Simulation summary

[r2SCAN+rVV10] tin(II) sulfide (SnS) (P4₁2₁2): formation energy from the elements = -0.48 eV per atom; vs experiment: SnS (Pnma): formation enthalpy -100 kJ/mol (298 K)